Calculated properties

[DFT (r2SCAN)] TiMgTeO₆ [P3̄1c, no. 163]: frequency of the strongest IR mode = 322 cm-1, integrated IR intensity (strongest peak) = 3093 km/mol, ΣI_IR = 8659 km/mol, largest ωLO among the polar modes = 760 cm-1